When vacancy-mediated migration of vanadium in iridium monosilicide (IrSi) (No. 62) (replacing iridium, paired with an iridium vacancy, b the shortest and c the longest axis) is calculated with RPBE on r2SCAN geometries (remark: not checked against measurements), the solute-vacancy binding energy (positive if they attract) is 0.13 eV.
We ran RPBE on r2SCAN geometries on vacancy-mediated migration of La in tungsten (W) (No. 229) (replacing tungsten, with a tungsten-site vacancy as its partner) (remark: not checked against measurements; may not be converged with the cell's size) and found that its solute-vacancy binding energy (positive if they attract) is 1.61 eV.
When vacancy-mediated migration of Bi in niobium trialuminide (NbAl<sub>3</sub>) (No. 139) (replacing aluminum, with an aluminum-site vacancy as its partner) is calculated with PBEsol on r2SCAN geometries (remark: not checked against measurements), the solute-vacancy binding energy (positive if they attract) is 0.83 eV.
When vacancy-mediated migration of Sb in niobium nitride (NbN) (No. 187) (replacing niobium, with a niobium-site vacancy as its partner) is calculated with PBEsol on r2SCAN geometries (remark: not checked against measurements), the solute-vacancy binding energy (positive if they attract) is 0.27 eV.